L12 Mg3Sn, start: HSE06
functional: G₀W₀@HSE06 with spin-orbit coupling
class margin from G₀W₀ quasiparticle energies: 0.04 eV
signed inversion gap at the G0W0 level (negative when bands are inverted): -0.04 eV
lasting inversion energy from one-shot GW: 0.00 eV

Na2MgPb (Cmcm), start: HSE06
functional: G₀W₀@HSE06 with spin-orbit coupling
class margin from G₀W₀ quasiparticle energies: 0.05 eV
signed inversion gap at the G0W0 level (negative when bands are inverted): -0.09 eV
lasting inversion energy from one-shot GW: -0.05 eV

SrAgBi (Pnma), start: HSE06
functional: G₀W₀@HSE06 with spin-orbit coupling
class margin from G₀W₀ quasiparticle energies: 0.56 eV
signed inversion gap at the G0W0 level (negative when bands are inverted): -0.56 eV
lasting inversion energy from one-shot GW: -0.56 eV

SrSn2 (P-3m1), start: HSE06
functional: G₀W₀@HSE06 with spin-orbit coupling
class margin from G₀W₀ quasiparticle energies: 0.80 eV
signed inversion gap at the G0W0 level (negative when bands are inverted): -1.04 eV
lasting inversion energy from one-shot GW: -0.80 eV

BiSbPo2Te (P21/m), start: HSE06
functional: G₀W₀@HSE06 with spin-orbit coupling
class margin from G₀W₀ quasiparticle energies: 0.19 eV
signed inversion gap at the G0W0 level (negative when bands are inverted): -0.94 eV
lasting inversion energy from one-shot GW: -0.19 eV

GaSnSb (P63mc), start: HSE06
functional: G₀W₀@HSE06 with spin-orbit coupling
class margin from G₀W₀ quasiparticle energies: 0.38 eV
signed inversion gap at the G0W0 level (negative when bands are inverted): -0.38 eV
lasting inversion energy from one-shot GW: -0.38 eV

GaGe14As (F-43m), start: HSE06
functional: G₀W₀@HSE06 with spin-orbit coupling
class margin from G₀W₀ quasiparticle energies: 0.28 eV
signed inversion gap at the G0W0 level (negative when bands are inverted): -0.64 eV
lasting inversion energy from one-shot GW: -0.28 eV

SrAuSb (F-43m), start: HSE06
functional: G₀W₀@HSE06 with spin-orbit coupling
class margin from G₀W₀ quasiparticle energies: 0.76 eV
signed inversion gap at the G0W0 level (negative when bands are inverted): -0.91 eV
lasting inversion energy from one-shot GW: -0.76 eV

Na4Cd2Bi2O (I4/mmm), start: HSE06
functional: G₀W₀@HSE06 with spin-orbit coupling
class margin from G₀W₀ quasiparticle energies: 0.26 eV
signed inversion gap at the G0W0 level (negative when bands are inverted): -0.26 eV
lasting inversion energy from one-shot GW: 0.00 eV

TlGeSe (R-3m), start: HSE06
functional: G₀W₀@HSE06 with spin-orbit coupling
class margin from G₀W₀ quasiparticle energies: 0.16 eV
signed inversion gap at the G0W0 level (negative when bands are inverted): -0.16 eV
lasting inversion energy from one-shot GW: -0.16 eV

Li2CdSnGe (Imma), start: HSE06
functional: G₀W₀@HSE06 with spin-orbit coupling
class margin from G₀W₀ quasiparticle energies: 0.51 eV
signed inversion gap at the G0W0 level (negative when bands are inverted): -0.51 eV
lasting inversion energy from one-shot GW: -0.51 eV

ScNiAs (Pnma), start: HSE06
functional: G₀W₀@HSE06 with spin-orbit coupling
class margin from G₀W₀ quasiparticle energies: 0.94 eV
signed inversion gap at the G0W0 level (negative when bands are inverted): -1.48 eV
lasting inversion energy from one-shot GW: -0.94 eV

SbAs (Pnma), start: HSE06
functional: G₀W₀@HSE06 with spin-orbit coupling
class margin from G₀W₀ quasiparticle energies: 0.44 eV
signed inversion gap at the G0W0 level (negative when bands are inverted): 0.44 eV
lasting inversion energy from one-shot GW: 0.44 eV

InGeTe (R-3m), start: HSE06
functional: G₀W₀@HSE06 with spin-orbit coupling
class margin from G₀W₀ quasiparticle energies: 0.04 eV
signed inversion gap at the G0W0 level (negative when bands are inverted): 0.04 eV
lasting inversion energy from one-shot GW: 0.04 eV

AgGa4GeSb3 (P-43m), start: HSE06
functional: G₀W₀@HSE06 with spin-orbit coupling
class margin from G₀W₀ quasiparticle energies: 0.56 eV
signed inversion gap at the G0W0 level (negative when bands are inverted): -0.56 eV
lasting inversion energy from one-shot GW: -0.56 eV

Hg4InSbSe4 (R3m), start: HSE06
functional: G₀W₀@HSE06 with spin-orbit coupling
class margin from G₀W₀ quasiparticle energies: 0.30 eV
signed inversion gap at the G0W0 level (negative when bands are inverted): -0.30 eV
lasting inversion energy from one-shot GW: -0.30 eV

CdInSbTe (R3m), start: HSE06
functional: G₀W₀@HSE06 with spin-orbit coupling
class margin from G₀W₀ quasiparticle energies: 0.42 eV

Sr2AgHgSnBi (P3m1), start: HSE06
functional: G₀W₀@HSE06 with spin-orbit coupling
class margin from G₀W₀ quasiparticle energies: 0.12 eV

BaGe2 (P-3m1), start: HSE06
functional: G₀W₀@HSE06 with spin-orbit coupling
class margin from G₀W₀ quasiparticle energies: 0.40 eV
signed inversion gap at the G0W0 level (negative when bands are inverted): -2.04 eV
lasting inversion energy from one-shot GW: -0.40 eV

HfRhAs (Pnma), start: HSE06
functional: G₀W₀@HSE06 with spin-orbit coupling
class margin from G₀W₀ quasiparticle energies: 0.35 eV
signed inversion gap at the G0W0 level (negative when bands are inverted): -2.10 eV
lasting inversion energy from one-shot GW: -0.35 eV

In2Sb2S (R-3m), start: HSE06
functional: G₀W₀@HSE06 with spin-orbit coupling
class margin from G₀W₀ quasiparticle energies: 0.24 eV
signed inversion gap at the G0W0 level (negative when bands are inverted): -0.76 eV
lasting inversion energy from one-shot GW: -0.24 eV

HgIn2Te4 (R-3m), start: HSE06
functional: G₀W₀@HSE06 with spin-orbit coupling
class margin from G₀W₀ quasiparticle energies: 0.20 eV
signed inversion gap at the G0W0 level (negative when bands are inverted): -0.20 eV
lasting inversion energy from one-shot GW: -0.20 eV

SrCa3Pb2Sn2Po6Te2 (Fmmm), start: HSE06
functional: G₀W₀@HSE06 with spin-orbit coupling
class margin from G₀W₀ quasiparticle energies: 0.39 eV
signed inversion gap at the G0W0 level (negative when bands are inverted): -0.39 eV
lasting inversion energy from one-shot GW: -0.39 eV

CaAuSb (F-43m), start: HSE06
functional: G₀W₀@HSE06 with spin-orbit coupling
class margin from G₀W₀ quasiparticle energies: 0.72 eV
signed inversion gap at the G0W0 level (negative when bands are inverted): -0.72 eV
lasting inversion energy from one-shot GW: -0.72 eV

In4Bi3Sb (I-42m)
functional: G₀W₀@HSE06 with spin-orbit coupling
class margin from G₀W₀ quasiparticle energies: 0.00 eV

NaLiCdGe (Pnma), start: HSE06
functional: G₀W₀@HSE06 with spin-orbit coupling
class margin from G₀W₀ quasiparticle energies: 0.05 eV
signed inversion gap at the G0W0 level (negative when bands are inverted): -0.05 eV
lasting inversion energy from one-shot GW: -0.05 eV

AgSbTe (P-1), start: HSE06
functional: G₀W₀@HSE06 with spin-orbit coupling
class margin from G₀W₀ quasiparticle energies: 0.16 eV
signed inversion gap at the G0W0 level (negative when bands are inverted): 0.16 eV

Cd2SnAs2 (P-3m1), start: HSE06
functional: G₀W₀@HSE06 with spin-orbit coupling
class margin from G₀W₀ quasiparticle energies: 0.31 eV
signed inversion gap at the G0W0 level (negative when bands are inverted): 0.31 eV
lasting inversion energy from one-shot GW: 0.31 eV

CaPb2Cd5O8 (I4/mmm), start: HSE06
functional: G₀W₀@HSE06 with spin-orbit coupling
class margin from G₀W₀ quasiparticle energies: 1.73 eV
signed inversion gap at the G0W0 level (negative when bands are inverted): -1.81 eV
lasting inversion energy from one-shot GW: -1.73 eV

ZnSiSb2 (R3m), start: HSE06
functional: G₀W₀@HSE06 with spin-orbit coupling
class margin from G₀W₀ quasiparticle energies: 0.07 eV

ZnSb (R-3m), start: HSE06
functional: G₀W₀@HSE06 with spin-orbit coupling
class margin from G₀W₀ quasiparticle energies: 0.62 eV
signed inversion gap at the G0W0 level (negative when bands are inverted): -1.64 eV
lasting inversion energy from one-shot GW: -0.62 eV

HgSnAs2 (I-42d), start: HSE06
functional: G₀W₀@HSE06 with spin-orbit coupling
class margin from G₀W₀ quasiparticle energies: 0.10 eV
signed inversion gap at the G0W0 level (negative when bands are inverted): -0.63 eV
lasting inversion energy from one-shot GW: -0.10 eV